[r2SCAN] rhombohedral ordered Ba0.2Sr0.8 [R-3m]: nearest neighbours (Sr–Sr) = 4.31 Å, nearest neighbours (Ba–Ba) = 4.38 Å
[r²SCAN+rVV10] SnAsI5 [P-1]: energy of formation = -0.33 eV per atom
[r²SCAN+U] CrCl2 [Pnnm]: elastic constant (C44) = 11.6 GPa, elastic constant (C55) = 8.1 GPa, elastic constant (C66) = 17.1 GPa
[r2SCAN] tetragonal FePt6Ga [P4/mmm]: sizes of spin moments (with spin-orbit coupling, Fe) = 3.62 μB
[r²SCAN+rVV10] orthorhombic TlNbOCl4 [Pbca]: hole mass (along b) = 0.75 m_e, hole mass (along a) = 3.4 m_e, hole mass (along c) = 4.4 m_e
[r²SCAN+rVV10] SrCuSbSe3 [P21/m]: quadrupole coupling size (Cu) = 10.3 MHz, highest NQR line (Cu) = 5.18 MHz, field gradient Vzz (Sb) = -5.55 ×10²¹ V/m², field gradient's asymmetry (Sb) = 0.22, quadrupole coupling size (Sb) = 72.9 MHz, highest NQR line (Sb) = 21.7 MHz
[r²SCAN+rVV10] La8P3NSe4 [R-3m]: electrons per atom (filled shells, La 5d) = 1.9, band centre from the Fermi level (filled shells, La 5d) = -2.85 eV, electrons per atom (filled shells, La 4f) = 0.2, band centre from the Fermi level (filled shells, La 4f) = -2.40 eV, electrons per atom (filled shells, P 3p) = 3.7, band centre from the Fermi level (filled shells, P 3p) = -2.59 eV
[r2SCAN] orthorhombic Ba2Pd2Ga [Immm]: states at the Fermi level = 0.61 per eV per atom
[r²SCAN+rVV10] MgAlC [R-3m]: interband ε2 (3 eV) = 7.3, interband ε2 (5 eV) = 5.4
[r²SCAN+rVV10] MoO2Cl2·H2O [Pmn21]: energy above hull = 0.0 meV/atom, cohesive energy = 4.18 eV/atom, density = 3.00 g/cm³
[r2SCAN] Pd12Al3Sb [P4/mmm]: bulk modulus = 177 GPa
[r2SCAN] orthorhombic Sc4NiGe8 [Pmm2]: states at the Fermi level = 0.28 per eV per atom
[HSE06] Rb6Si2O7 [P21/c]: calculated band gap = 4.84 eV
[r²SCAN+rVV10] rhombohedral CrHf3Se8 [R-3m]: states at the Fermi level per eV per atom of its element (Cr 3d) = 0.39, states at the Fermi level per eV per atom of its element (Hf 5d) = 0.078, states at the Fermi level per eV per atom of its element (Se 4p) = 0.43
[r2SCAN] orthorhombic BaB2S6 [Cmce]: mean electron mass = 1.50 electron masses
[r²SCAN+rVV10 shifted to the HSE06 gap] rhombohedral Cs2KNp3S8 [R3m]: calculated onset above band gap = 0.07 eV, onset of direct absorption at 10 per μm = 1.63 eV, direct absorption at 589 nm = 8.1 per μm, efficiency of an ideal solar cell 0.5 μm thick by direct absorption = 31.3 %
[r2SCAN] TiVMo14 [Cmmm]: calculated band gap = 0.00 eV
[r²SCAN+rVV10] orthorhombic NaPdPaTe3 [Cmcm]: electron mass (along a) = 6.3 m_e
[r²SCAN+U] hexagonal Ca2Co3O8 [P63mc]: mean electron mass = 2.60 electron masses
[r2SCAN] tetragonal SrAlSn3 [I4mm]: mean interband ε2 from 800 to 2500 nm = 14
[r²SCAN+U] triclinic Mn3OF5 [P-1]: other spins edge below the valence band top = 0.26 eV, other spins edge above the conduction band bottom = 2.44 eV
[HSE06] Ca2TiVO6 [P21/c]: calculated least direct gap = 2.18 eV
[r2SCAN] orthorhombic Y4C2P [Cmcm]: mean Bader charge (Y) = 1.68 e, mean Bader charge (C) = -2.30 e, mean Bader charge (P) = -2.01 e
[r²SCAN+U shifted to the HSE06 gap] monoclinic LiTl3V2Cl9 [C2/m]: refractive index at long wavelengths = 2.64, electronic permittivity = 6.97, refractive index at 589 nm = 2.01, birefringence at long wavelengths = 1.541, birefringence at 589 nm = 0.293, onset of direct absorption at 1 per μm = 0.69 eV